Simulation summary

HSE06-D3(BJ)//r²SCAN+rVV10 run on silicon (100) surface, 2×1 dimer reconstruction, with one hydrogen atom on each dimer atom, reaction B2H6 → B2H5* + H* (opening one of the surface's Si-Si bonds), 1.18 nm² cell (remark: not checked against measurements) finished: reaction energy (from the separated reactants to the adsorbed products) = 0.56 eV
PBE0-D3(BJ)/SMD//B3LYP-D4 run on Zr-O bond breaking by H2O2(aq), without O-O scission, in ZrO2 modeled as a Zr(OH)2F-OZr(OH)3 cluster, 3 further explicit waters, etchant at 1 mol/L, a path on which the metal first binds the new group (remark: this method missed its lab check; no saddle was found, so a constrained structure stands in for it; includes the metal's uptake of water; the metal may hold too few waters; forms with a further bridge, which can be much lower, were left out) finished: Gibbs energy of the first transition state relative to the separated reactants (Zr-O forms, 25 °C) = -22.0 kJ/mol
HSE run on GaN, fluorine interstitial defect, charge 0, spin 1/2, about Cs symmetry, nucleus: N with 4 Ga at 1.93 to 1.97 Å, 2.72 Å from the atom with the most spin (remark: this charge is never the stable one) finished: principal ¹⁴N hyperfine value (smallest in size) = 10.4 MHz, principal ¹⁴N hyperfine value (middle in size) = 10.5 MHz, principal ¹⁴N hyperfine value (largest in size) = 23.3 MHz, core-polarization part of the isotropic ¹⁴N hyperfine coupling = -4.12 MHz
PBEsol ΔSCF on r²SCAN+rVV10 geometries run on pristine AlN(10-10), B atom (in BCl2; bonded to 2 Cl, and to N of the surface) of reacted BCl3 (split into BCl2 (on Al and N) and Cl (on Al)), coverage 1.08 per nm² (remark: its lab check passed, but had no case like this; other products may be lower; less sure, as electrons probably drifted into a level that the hole pulls down) finished: core-level B 1s binding energy (from the vacuum level of the adsorbate-free surface, calibrated to one measured line) = 197.99 eV
PBE0-D3(BJ)//ωB97X-D3(BJ) run on gaseous CH, name: methylidyne finished: adiabatic ionization energy = 10.99 eV
HSE06 on r²SCAN geometries run on amorphous indium-gallium oxide (1:1 In:Ga), O atom (bonded to 1 In and 2 Ga; 2.74 Å from the defect) (the lower in coupling of 2 such) at an O vacancy (charge 0; the missing O was bonded to 1 In and 2 Ga; nearest metals Ga at 1.5 Å, Ga at 1.6 Å, In at 2.3 Å, In at 3.5 Å and Ga at 3.6 Å) (remark: such values missed their lab check; a learned potential made the glass; includes a lasting rearrangement of the glass) finished: quadrupole coupling C_Q of ¹⁷O = 4.37 MHz
PBE0-D3(BJ)//ωB97X-D3(BJ) run on gas-phase reaction Mo(CO)5 + SiF(OH)(OSiH3)2 → MoH(OSiF(OSiH3)2)(CO)5, second reactant: a molecular model of a silanol beside a fluoride; surface modeled: silica (remark: not checked against measurements) finished: activation enthalpy at 298 K (from separated reactants, singlet path) = 71.9 kJ/mol
binary-encounter-Bethe (BEB) theory on Hartree-Fock orbitals with an ωB97M-V threshold run on gaseous Ga(CH2SiMe3)Cl2, name: dichloro(trimethylsilylmethyl)gallium (remark: not checked against measurements) finished: electron-impact ionization rate coefficient (Maxwellian electrons, kT = 2 eV) = 3.3e-16 m³/s, electron-impact ionization rate coefficient (Maxwellian electrons, kT = 3 eV) = 3.4e-15 m³/s, electron-impact ionization rate coefficient (Maxwellian electrons, kT = 5 eV) = 2.6e-14 m³/s, electron-impact ionization rate coefficient (Maxwellian electrons, kT = 10 eV) = 1.5e-13 m³/s
r²SCAN run on Cu at the Σ5 (210)[001] symmetric tilt grain boundary in fcc Ir, one solute atom per 0.83 nm² (remark: only its sign was checked against measurements; the fracture surfaces are metastable) finished: Rice-Wang change in the work of separation per solute atom (negative if embrittling) (solute at its most stable site on either fracture surface) = -1.09 eV, change in the work of separation per area (solute at its most stable site on either fracture surface) = -0.21 J/m²
r²SCAN+rVV10 run on chlorine atom bound to the bare copper(110) surface, coverage 0.93 per nm² finished: shortest bond from adsorbate Cl to surface Cu = 2.24 Å
r²SCAN run on α-Al2O3 (space group R-3c), N on O's site next to a vacancy of O, charge +3 (remark: such values missed their lab check, which had only other elements) finished: initial-state Al 2p binding-energy shift from the perfect crystal (mean over 2 atoms 1.9 Å from the defect's centre) = 0.70 eV, initial-state Al 2p binding-energy shift from the perfect crystal (mean over 2 atoms 2.7 Å from the defect's centre) = 1.47 eV, initial-state Al 2p binding-energy shift from the perfect crystal (mean over 2 atoms 3.1 Å from the defect's centre) = 1.40 eV
r²SCAN run on amorphous indium-zinc oxide (1:1 In:Zn), O atom (bonded to 2 In and 1 Zn; 3.76 Å from the defect) at interstitial H (charge +1; as a hydroxyl; nearest metals In at 2.3 Å, Zn at 2.5 Å, In at 2.6 Å, In at 2.6 Å and In at 2.9 Å) (remark: not checked against measurements; a learned potential made the glass; without the cell's charged background, about 0.2 eV higher per unit of positive charge; with the core hole its sign may differ) finished: initial-state O 1s binding-energy shift (relative to its element's mean in the defect-free film) = 0.03 eV, initial-state O 1s binding-energy shift (relative to the same atom without the defect) = -0.03 eV
r²SCAN+rVV10 run on polar Pca2₁ Hf0.5Zr0.5O2 containing Gd on 6.25% of cation sites together with compensating O-site vacancies on 1.56% of O sites, stress-free, one quasi-random Hf15Zr15Gd2O63 cell finished: effective coordination number of O = 3.4, mean bond length of O = 2.141 Å
HSE run on oxygen vacancy with incorporated nitrogen near the interface between amorphous HfO2 and the amorphous InGa3Zn2O8 beneath it, 2.5 Å into the amorphous InGa3Zn2O8 from interface 1 (remark: one site in one model) finished: net spin moment (charge state 0) = 1 μB, length of the N atom's shortest bond, to Ga (charge state 0) = 1.872 Å, intrinsic atomic orbital (IAO) charge of the N atom (charge state 0) = -0.81 e, largest Hirshfeld spin of one atom, on N (charge state 0) = 0.77 μB
rev-vdW-DF2//r²SCAN+rVV10 run on CO on mono-Cl-terminated Ge(100)-(2×1), both dimer atoms carrying one Cl each, coverage 0.78 per nm², intact (remark: not checked against measurements) finished: adsorption energy (negative if bound) = -0.09 eV
r²SCAN+rVV10 run on wurtzite ZnO with Na on 16.7% of the cation sites and Ga on 16.7% of the cation sites, stress-free, one quasi-random Zn32Na8Ga8O48 cell finished: volume per cation site = 24.23 Å³, c/a ratio = 1.595, mean internal parameter u = 0.3820